Simulation summary

Task: estimate the rev-vdW-DF2 result for the elementary step HfH(NH2)Cl2* → Hf(NH2)Cl2* + H* at the Hf/N-terminated (100) surface of HfN.
Answer: TS Hf···H distance (bond cleavage) 3.39 angstrom, modulus of the imaginary harmonic frequency of the transition structure on a rigid slab 444 cm^-1, q_ads(TS), net Bader charge -0.96 e and zero-point energy contribution to the forward activation barrier -0.08 eV